Calculated properties

Task: estimate the LDA on PBEsol geometries result for antisite disorder in CoSi (space group P213) (long-range order parameter 0.50, where 1 is ordered and 0 random, begun with parallel moments) (remark: the lattice partly rebuilt itself on relaxing; a cell changed shape, which a film might not allow; not fully relaxed).
Answer: mean absolute local magnetic moment 0.01 μ_B and largest absolute magnetic moment on any atom 0.93 μ_B